First-principles data

[PET-OMat-S (machine-learned potential)] SnPb2Si3Ge6 (P31m, No. 157): volume = 26.8 Å³/atom
[PET-OMat-S+D3(BJ) (machine-learned potential)] NaGe3P3 (Pmc21, No. 26), under biaxial strain of -2% in the (001) plane: energy relative to the unstrained cell = 4.663 meV/atom, mean in-plane stress, positive in tension = -1.789 GPa
[HSE06] ZrSiO4 (Cmmm): calculated smallest direct gap = 2.808 eV
[PBEsol] NiMo (P4/mmm, No. 123): elastic Debye temperature = 452.5 K
[LDA] zircon-type hafnium silicate: calculated band gap = 5.29 eV; vs measured: HfSiO4 (amorphous): band gap = 6.0 eV
[HSE06@PBE] LaYO3 (C2/m), -3% biaxial strain in the (001) plane: calculated band gap = 5.72 eV
[PBEsol] LaYTaNbO8 (P2, No. 3), under biaxial strain of +0.75% in the (001) plane: hole mass (harmonic mean over directions) = 1.797 m_e, energy relative to the unstrained cell = 0.910 meV/atom, mean in-plane stress, positive in tension = 1.776 GPa
[PBEsol] Ti4C3 (R3m, No. 160): formation energy = -0.81 eV/atom
[PET-OMat-S (machine-learned potential)] TaVS5 (Pm, No. 6): volume = 21.7 Å³/atom
[PBEsol] HfNbW2Si4 (Pmm2, No. 25): formation energy = -0.28 eV/atom
[PBE] tetragonal lead titanate: lattice constant a = 3.837 Å, lattice constant c = 4.752 Å, density = 7.193 g/cm³, mean distance to the nearest neighbour = 1.990 Å, shortest distance from Pb to its first shell of neighbours = 2.487 Å, longest distance from Pb to its first shell of neighbours = 2.487 Å; vs measured: a = 3.899, c = 4.153 Å (tetragonal perovskite), density = 7.9 g/cm³ (single crystal)
[PBE] AuInSn (P3m1, No. 156): density = 9.511 g/cm³, mean distance to the nearest neighbour = 2.848 Å, lattice constant a = 3.747 Å, lattice constant c = 6.181 Å, mean distance from the Au site to its 12 nearest neighbours = 3.299 Å
[PBEsol] AuPb2Sn2 (Ccc2, No. 37), under biaxial strain of +1% in the (001) plane: volume = 26.8 Å³/atom
[PET-OMat-S (machine-learned potential)] Ge3Si (P3m1): lowest optical phonon at the zone centre (negative if imaginary) = 63.62 cm⁻¹
[WC] MoAg (Cmmm, No. 65), under biaxial strain of +1.2% in the (010) plane: density of states within about 0.2 eV of the Fermi level = 0.678 states/eV per atom, mean Fermi velocity = 5.605 10⁵ m/s
[PBE+U] TaNb2VO10 (Pm, No. 6), pressure: 1.5 GPa: hole mass (harmonic mean over directions) = 2.210 m_e